Crystal  Space group  Method  Directionally averaged hole effective mass (harmonic mean) [m_e]
Sc2GaAlO6  P-6m2  RPBE  1.136